Electrons in SrSnSe2 [Cm] was studied in r2SCAN + spin-orbit coupling (remark: The undoped crystal's own electrons and holes change the coefficient by 10 μV/K or more up to 10¹⁸ per cm³ at 600 K and up to 10¹⁹ at 900 K, and the second set's often at heavier doping and lower temperature too. Those values hang on the gap, and on giving electrons and holes the same relaxation time. r2SCAN usually makes a gap too narrow. HSE06 gives these bands a gap of 0.62 eV), where its S (600 K, doping 1e+18 cm⁻³) equals -446 uV/K, its S (600 K, doping 1e+19 cm⁻³) equals -270 uV/K and its S (600 K, doping 1e+20 cm⁻³) equals -115 uV/K.
Hole transport in ZnV2O6 (zinc metavanadate) [P-1] was studied in HSE06 + spin-orbit coupling, where its S (600 K, doping 1e+18 cm⁻³) equals 760 uV/K, its S (600 K, doping 1e+19 cm⁻³) equals 562 uV/K, its S (600 K, doping 1e+20 cm⁻³) equals 365 uV/K and its S (600 K, doping 1e+21 cm⁻³) equals 176 uV/K.